Simulation summary

- Pd9Sn2Bi (P4/mmm): GGA-PBEsol bulk modulus 169 GPa
- Mo2Nb2TaW6 (Cm): HSE06 hybrid DFT density of states within about 0.4 eV of the Fermi level 0.361 states/eV per atom
- NiAg2Cu5 (R3m): WC density of states within about 0.4 eV of the Fermi level 0.492 states/eV per atom, spin polarisation near the Fermi level -15.55 %, largest spin moment on one atom 0.251 μB
- Cl4CrRb2 (I4/mmm), (100) surface plane, d_slab = 12.4 Å: r2SCAN meta-GGA surface energy 0.2 J/m²
- As3Bi5Se12 (Pm): DFT-LDA hole mass (harmonic mean over directions) 0.519 m_e
- GeS2Se2Sn (P2_1/m), Ga_Sn, sublattice concentration 1/4: r²SCAN+rVV10 lattice constant a 6.227 Å, lattice constant b 3.579 Å, lattice constant c 12.18 Å, mean distance from the doped site to its 6 nearest neighbours 2.551 Å, change in volume per atom -1.856 %
- Cd3S2Se (P6_3mc), (10-10) surface plane, d_slab = 10.9 Å: GGA-PBEsol electron affinity 4.5 eV
- C3Ge2Si4Sn (P3m1): r2SCAN meta-GGA lattice constant a 3.485 Å, lattice constant c 14.68 Å